compound & space group & measured & functional & bulk elastic modulus [GPa] \\
\hline
RhZr & Pnma & - & DFT-r2SCAN & 167 \\
Ba$_2$FeO$_5$Tl & Cmc2$_1$ & - & r2SCAN+U & 78 \\
BNZr$_3$ & Cmcm & - & DFT-r2SCAN & 175 \\
Bi$_2$FeO$_6$ & P-1 & - & DFT-r2SCAN & 50 \\
C$_5$HfTi$_5$ & C2/m & - & DFT-r2SCAN & 220 \\
Sb$_4$Se$_2$Te & R-3m & - & r2SCAN+D4 & 34 \\
Cu$_9$Er$_2$O$_{36}$Ti$_{12}$ & P-3 & - & r2SCAN+U & 230 \\
Br$_3$La$_4$Rh$_2$ & P-3m1 & - & r2SCAN+D4 & 30 \\
Al$_4$C$_6$Zr$_3$ & R-3m & - & DFT-r2SCAN & 199 \\
Ag$_2$BaTe$_4$Tl & I4mm & - & r2SCAN+rVV10 & 37 \\
CoGa2O4 & Fd-3m & - & r2SCAN+U & 197 \\
AsPtSr & P6$_3$/mmc & - & r2SCAN+rVV10 & 85 \\
CdSc2Se4 & Fd-3m & - & r2SCAN+rVV10 & 67 \\
OTi$_4$Zn$_2$ & C2/m & - & DFT-PBEsol & 145 \\
Ba$_3$CuZn$_3$ & C2/m & - & DFT-r2SCAN & 22 \\
CsO$_8$P$_2$W & C2/m & - & DFT-r2SCAN & 36 \\
Ga$_3$Pd$_5$ & Pbam & - & DFT-r2SCAN & 162 \\
RbVO3 & Pbcm & bulk modulus 42.9 GPa (single crystal, isothermal, linear P-V fit, single-crystal XRD) & r2SCAN+rVV10 & 34 \\
BiCuP2Se6 & R-3 & - & r2SCAN+rVV10 & 28 \\
HfO$_9$V$_3$ & Cc & - & r2SCAN+U & 37 \\
CdGa$_4$SSb$_4$ & R3m & - & r2SCAN+rVV10 & 56 \\
B$_4$CrNd & Pbam & - & DFT-r2SCAN & 192 \\
Ge$_{10}$Y$_{11}$ & I4/mmm & - & DFT-r2SCAN & 78 \\
NbIr2 & I41/amd & - & DFT-r2SCAN & 309 \\
Cd$_2$HgO$_3$ & C2/m & - & DFT-r2SCAN & 72 \\
Fe$_2$Pd & Fd-3m & - & DFT-r2SCAN & 173 \\
As$_4$Mo$_5$ & I4/m & - & DFT-r2SCAN & 162 \\
Li6ZnO4 & P42/nmc & - & DFT-r2SCAN & 95 \\
CaGe$_3$Se$_4$ & R3m & - & r2SCAN+rVV10 & 41 \\
Cr$_3$Mn$_2$O$_{12}$ & P2$_1$/c & - & r2SCAN+U & 31 \\
Y2HfO5 & Pnma & - & DFT-r2SCAN & 160 \\
BaPtSrZn & R3m & - & DFT-r2SCAN & 24 \\